Within ωB97X-D3(BJ), gaseous WOCl4(py) (name: tetrachlorooxo(pyridine)tungsten) is found to have an angle between the W–Cl and W–O bonds of 98 degrees and an angle between the W–N and W–O bonds of 180 degrees.